Simulation summary

Task: estimate the optB88-vdW//rev-vdW-DF2 result for Zn(C2H5)(a) + RhCl(CO)2(a) → Zn(C2H5)Cl(a) + Rh(CO)2(a) on a Rh(111) surface (remark: the same calculation in rev-vdW-DF2 missed its lab check; no saddle was found on the path; a reactant or product has no intact minimum).
Answer: energy of the proposed path's top above the separately adsorbed reactants 0.16 eV

Task: estimate the RPBE result for diffusion of interstitial B in theta-tantalum mononitride (P-6m2, hexagonal) (path: the lowest for long-range travel within one plane) (remark: a rival form or path lies close; not checked against measurements).
Answer: migration volume (positive if pressure raises the barrier) -3.0 Å³, slope of the migration barrier with tensile biaxial strain in the (001) plane 134 meV/%, slope of the migration barrier with tensile strain under uniaxial stress along [100] (minimum over orientations) -44 meV/% and slope of the migration barrier with tensile strain under uniaxial stress along [100] (maximum over orientations) 224 meV/%

Q: What does PBEsol on r2SCAN geometries give for Hg on Cd's site at the intrinsic stacking fault on (111) in CdTe (F-43m) (charge 0) (remark: not checked against measurements)?
A: The segregation energy (on the site nearest the fault plane, negative if bound) is 0.006 eV and the segregation energy (on the lowest site near the fault, negative if bound) is 0.002 eV.

Q: What does r2SCAN-D4//ωB97X-D3(BJ) give for the gas-phase dissociation BiMe → Bi + CH3 (remark: not checked against measurements)?
A: The bond dissociation energy at 0 K is 1.66 eV.

Q: What does ωB97M-V//ωB97X-D3(BJ) give for the gas-phase dissociation Ge(OH)(Me-amd)⁺ → Ge(OH)⁺ + Me-amd (Me-amd: N,N'-dimethylacetamidinato) (remark: not checked against measurements)?
A: The dissociation energy at 0 K is 2.86 eV.

Task: estimate the r2SCAN-D4//ωB97X-D3(BJ) result for the gas-phase dissociative electron attachment e⁻ + In(C5Me5)Me2 → InMe2⁻ + C5Me5 (remark: not checked against measurements).
Answer: thermochemical threshold energy at 0 K 0.91 eV

Q: What does ωB97M-V//r2SCAN+rVV10 give for the reaction Zr(C2H5)4* → Zr vacancy + Zr(C2H5)4(g) at a top Zr atom (originally bonded to already come out onto the surface, 6.4 Å from its site, and has 6 F) on fluorinated monoclinic ZrO2(-111), with 18.0 F per nm² (in a rebuilt form of the surface, 1.33 nm² cell) (remark: not checked against measurements; includes a rearrangement of the surface; the surface has many rebuilt forms, and lower ones may exist; the surface is metastable, as it has a lower form)?
A: The desorption energy of the etch product is 2.09 eV.

Q: What does DFT (r2SCAN) give for an N vacancy close to the Si3N4/Al0.25Ga0.75N interface for the two polar orientations of Al0.25Ga0.75N (3.4 Å into the amorphous Si3N4 from interface 1, the metal face, (0001), of Al0.25Ga0.75N against Si3N4, at a site bonded to 3 Si) (remark: one site in one model; includes a wider rearrangement of the stack; the same calculation in HSE06 missed its lab check)?
A: The transition level above valence band of Al0.25Ga0.75N (+1/0) is 2.27 eV and the transition level above valence band of Al0.25Ga0.75N (0/-1) is 2.47 eV.

Task: estimate the PBEsol + Kubo-Greenwood result for randomly placed H atoms on N sites in W2N (I41/amd) (3.1 per 100 lattice sites, or 9% of the N sites, atoms at rest, averaged over directions) (remark: not checked against measurements).
Answer: residual resistivity 34.4 μΩ cm and residual resistivity per defect concentration 11 μΩ cm per % of sites

Task: estimate the LAK on r2SCAN geometries result for an O atom (neighbours Ga at 1.91 Å (which has 4 O), Ga at 1.92 Å (4 O), In at 2.12 Å (5 O); 1.93 Å from the defect) at an O vacancy (charge +1; the missing O was bonded to 1 In and 2 Ga; nearest metals Ga at 1.6 Å, Ga at 1.7 Å, In at 2.6 Å, Ga at 3.3 Å and In at 3.7 Å) in indium gallium oxide (amorphous, 1 In per 5 Ga) (remark: not checked against measurements; a learned potential made the glass; this form is never the stable one in HSE06).
Answer: isotropic ¹⁷O hyperfine coupling -81.6 MHz, principal ¹⁷O hyperfine value (smallest in size) -72.4 MHz, principal ¹⁷O hyperfine value (middle in size) -72.5 MHz and principal ¹⁷O hyperfine value (largest in size) -100 MHz

Task: estimate the rev-vdW-DF2 on r2SCAN+rVV10 geometries result for one Kr atom in sp²-bonded a-BN (min.-energy site, 1 cell, d(center–nearest atom) = 3.13 Å in pristine glass, min. contact d(Kr···B) = 3.16 Å) (remark: not checked against measurements; the glass is a bond-switching model).
Answer: solution energy (from the free gas, negative if bound) -0.24 eV

Task: estimate the transition-state theory on rev-vdW-DF2//r2SCAN+rVV10 result for the reaction RuCpEt(CO)2 → Ru(C5H5)(CO)2* + Et* (RuCpEt(CO)2 = dicarbonyl(cyclopentadienyl)(ethyl)ruthenium) on OH-terminated a-WO3 (4.1 OH/nm²) as a model for tungsten native oxide (cell footprint 1.46 nm², gas pressure set to 10 Pa) (remark: this method missed its lab check on sticking probabilities; from a constrained structure, not a true saddle; one patch of a glass that a learned potential made; with estimated vibrations).
Answer: log10 of the rate constant of the reaction from the adsorbed state in s⁻¹ (250 °C) 5.6

Task: estimate the r2SCAN+rVV10 result for a rearranged form of amorphous InGaZnO4 with OH, after replacing 6.9 OH per nm² by Br (1.16 nm² cell) (remark: a rebuilt layer, which a real surface needn't reach; one patch of a glass that a learned potential made).
Answer: mean Bader charge (added Br bonded to 1 Ga and 1 Zn) -0.51 e, mean Br-Zn bond length (added Br bonded to 1 Ga and 1 Zn) 2.473 Å and mean Br-Ga bond length (added Br bonded to 1 Ga and 1 Zn) 2.474 Å

Q: What does r2SCAN+rVV10//rev-vdW-DF2 give for the reaction Al(N(CH3)2)2(Cp)* → Al(N(CH3)2)(Cp)* + N(CH3)2* on Al-terminated RuAl(100) (remark: the same calculation in rev-vdW-DF2 missed its lab check)?
A: The activation barrier from the adsorbed reactant is 0.96 eV and the energy of the transition state relative to the gas-phase reactant is -2.19 eV.

Q: What does B2GP-PLYP-D3(BJ)//ωB97X-D3(BJ) give for the gas-phase dissociative ionization e⁻ + GaH2Et → GaH2 + C2H5⁺ + 2 e⁻ (remark: not checked against measurements)?
A: The thermochemical threshold energy at 0 K is 11.08 eV.

Task: estimate the PBE0-D3(BJ)//ωB97X-D3(BJ) result for electron-impact dissociative attachment of WOS2 gas forming WOS and S⁻ (remark: not checked against measurements; a ground state's spin is unsure).
Answer: thermochemical threshold energy at 0 K 2.63 eV

Task: estimate the DFT (r2SCAN) result for Mn on C's site in TaC (Fm-3m) (rich limits set by the pure elements or spontaneous vacancies, ignoring other compounds) (remark: not checked against measurements).
Answer: solution energy (Ta-rich, Mn from bulk Mn) 4.81 eV and solution energy (C-rich, Mn from bulk Mn) 5.44 eV

Q: What does PBEsol ΔSCF on r2SCAN+rVV10 geometries give for an N atom (in C8H20MoN3; bonded to C and Mo; accepting an H bond from O; one of 2 alike) of the adsorbed product of the step O-Mo(NtBu)2(NMe2)* + NH3 → O-Mo(NtBu)2(NH2)* + HNMe2 (earlier: Mo(NtBu)2(NMe2)2 binds at O-H and loses NMe2 as HNMe2) on α-cristobalite SiO2 (101) with silanol number α_OH = 4.9 nm⁻² (single silanols) (0.61 nm⁻² coverage) (remark: its lab check passed, but had no case like this; the product may have lower forms)?
A: The core-level N 1s binding energy (from the vacuum level of the adsorbate-free surface, calibrated to one measured line) is 403.13 eV.

Task: estimate the ωB97M-V//ωB97X-D3(BJ) result for the gas-phase dissociative electron attachment e⁻ + MoOCl(OtBu) → MoO(OtBu)⁻ + Cl (remark: not checked against measurements).
Answer: thermochemical threshold energy at 0 K 3.31 eV

Task: estimate the hybrid DFT (HSE06) result for wurtzite Ga0.75Sc0.25N containing 16.7 at.% aluminum relative to total cations (zero stress, one Ga28Sc12Al8N48 special quasirandom structure (SQS)) (remark: this method missed its lab check).
Answer: calculated band gap (counting any defect levels) 3.9 eV

Task: estimate the BEEF-vdW on rescaled rev-vdW-DF2 geometries result for Pt in place of one Rh atom 0.5 Å below the Si-terminated MnP-type RhSi(011) surface (axes b < a < c) (remark: the same calculation in rev-vdW-DF2 missed its lab check on pure metals).
Answer: substitution energy (Pt taken from solid Pt, Rh returned to solid Rh) -0.02 eV and segregation energy (from the like site 3.3 Å deep, negative if this site is favored) -0.21 eV

Task: estimate the r2SCAN+rVV10 result for Ni_3 on TiN(111) whose next N layer is fully replaced by NH (most stable configuration found, no reaction with the surface) (remark: this method missed its lab check; an idealized termination).
Answer: binding energy per atom against isolated adatoms (positive if bound) 0.43 eV, energy per atom relative to the bulk metal 1.45 eV and binding energy per atom against free atoms (positive if bound) 3.40 eV

Task: estimate the DFT (r2SCAN) result for a Mg-for-Hf substitution in monoclinic hafnium dioxide.
Answer: distance from the Mg atom to its nearest neighbour, O (charge -1) 2.01 Å and displacement of the Mg atom from the lattice site (charge -1) 0.18 Å

Q: What does rev-vdW-DF2 give for the reaction SiF* + H* → HF* + Si* on Si-terminated C49-TiSi2(021) (axes a < c < b)?
A: The F-Si distance in the transition state (breaking bond) is 1.99 Å, the F-H distance in the transition state (forming bond) is 1.15 Å, the magnitude of the transition state's imaginary frequency (rigid slab) is 800 cm-1, the net Bader charge on the adsorbate in the transition state is 0.04 e and the zero-point correction to the forward barrier is -0.09 eV.

Q: What does rev-vdW-DF2 give for atomic carbon adsorbed on Al3Sc(111) exposing both Al and Sc atoms (remark: this method missed its lab check; an adsorbed atom has sunk below the surface)?
A: The formation energy (against CH4(g) and H2(g)) is 1.32 eV.

Q: What does optB88-vdW//rev-vdW-DF2 give for C2H4* + O* → CH2CH* + OH* on Ru(0001) (remark: the same calculation in rev-vdW-DF2 missed its lab check)?
A: The activation barrier from the separately adsorbed reactants is 1.48 eV.

Task: estimate the RPBE//rev-vdW-DF2 result for the reaction Al(Me-amd)(C2H5)* → Al(C2H5)* + Me-amd* on Al-terminated θ-CuAl2(001) (Me-amd: N,N'-dimethylacetamidinate) (remark: this method puts whole depositions too far uphill).
Answer: reaction energy (each species adsorbed separately) -0.19 eV

Task: estimate the ωB97X-D3(BJ) result for gaseous GaMe(OH2)⁻ (doublet, in loosely held pieces, anion of: aqua(methyl)gallium) (remark: more diffuse functions might bind the anion more; the ion is at best metastable).
Answer: Ga-C distance 2.081 Å and Ga-O distance 3.463 Å

Task: estimate the B2GP-PLYP-D3(BJ)//ωB97X-D3(BJ) result for the gas-phase ion-pair formation e⁻ + CoHF → CoH⁺ + F⁻ + e⁻ (remark: not checked against measurements).
Answer: thermochemical threshold energy at 0 K 9.65 eV

Q: What does hybrid DFT (HSE06) give for an adatom of Au on free-standing monolayer 1T-HfSe2 (remark: not checked against measurements)?
A: The formation energy when neutral (from fcc Au) is 2.06 eV.

Task: estimate the DFT (r2SCAN) result for LaPd2Sb2 (P4/nmm).
Answer: lattice constant a 4.679 Å and lattice constant c 10.494 Å
In experiments on it, a = 4.568, c = 10.266 Å (CaBe2Ge2 type, polycrystal, x-ray diffraction).

Task: estimate the transition-state theory on optB88-vdW//r2SCAN+rVV10 result for the reaction Hf(NMe2)4 → Hf(NMe2)3* + NMe2* (Hf(NMe2)4 = tetrakis(dimethylamido)hafnium) at a full inhibitor layer of butanethiol (bound by BuSH → C4H9S* + ½ H2; 6.1 per nm²), less one molecule per cell, on bare Cu(111) slab (cell footprint 1.48 nm², gas pressure set to 10 Pa) (remark: not checked against measurements; a surface atom is drawn up, over an unknown barrier; from a constrained structure, not a true saddle; its electronic state is in doubt; the final products' energy is unknown; with estimated vibrations).
Answer: log10 of the net rate per site in s⁻¹, ignoring competing reactions (150 °C) -42.5, log10 of the net rate per site in s⁻¹, ignoring competing reactions (250 °C) -35.4 and log10 of the net rate per site in s⁻¹, ignoring competing reactions (350 °C) -30.5